Within r2SCAN meta-GGA, Mo4NbSi [No. 38] (+1% uniaxial strain along [001]) is found to have a frequency of the lowest Γ-point optical mode (negative values denote imaginary frequencies) of 104.4 cm^-1. Within DFT (PBEsol), Nb3Au2 [No. 139] (at 3 GPa) (remark: without LO-TO splitting) is found to have a maximum zone-center phonon frequency (no LO-TO splitting) of 195 cm^-1. SrTiNb2O8 [C2/m] was studied in SevenNet-0 (machine-learned potential), where its GH equals 26.29 GPa, its E_Hill equals 67.35 GPa, its Poisson's ratio from the Hill-averaged bulk and shear moduli equals 0.281, its polycrystalline longitudinal sound velocity equals 4.779 km s⁻¹, its polycrystalline transverse sound velocity equals 2.638 km s⁻¹ and its elastic-constant Debye temperature TD equals 344.0 K. Within DFT-LDA, Al5Ag [No. 164] is found to have a density of states N(E) averaged over approximately EF ± 0.2 eV of 0.398 states/eV per atom. Ca2PtSe [P4/mmm] was studied in WC+SOC, where its average electron effective mass equals 0.11 m_e. Within MN15, HfNH [No. 216] is found to have a calculated min. direct gap of 4.824 eV. Sc2Te [I4/mmm] (-1.5% biaxial strain in the (001) plane) was studied in r2SCAN+SOC, where its cell volume per atom equals 22.2 Å³ per atom. Ag4Y3LaTe8 [No. 1] was studied in r2SCAN meta-GGA, where its average electron effective mass equals 0.66 m_e. Cd3BeS2Se2 [No. 160] (+1% biaxial strain in the (10-10) plane, other dimensions held) was studied in RS-DDH, where its calculated band gap equals 1.90 eV. CaRuRhP2 [I-4m2] was studied in DFT (PBEsol), where its frequency of the lowest Γ-point optical mode (negative values denote imaginary frequencies) equals 117.6 cm^-1, its ab-plane electron-phonon resistivity at 300 K equals 33.45 μΩ·cm, its phonon-limited electrical resistivity ρc at 300 K equals 20.49 μΩ·cm, its electron-phonon mass enhancement parameter λ equals 0.459 and its electronic MFP λe (T = 300 K) equals 7.146 nm. spinel Ti2MgO4 (+2% uniaxial strain along [001]) was studied in PBEsol+DMFT, where its largest screened d-shell local moment in the paramagnetic phase equals 0.409 μ_B, its maximum instantaneous local moment of a d shell equals 1.347 μ_B and its quasiparticle mass enhancement equals 1.756. Within DFT (PBEsol), CsNaZnS2 [C2/c] is found to have an average electron effective mass of 0.25 m_e.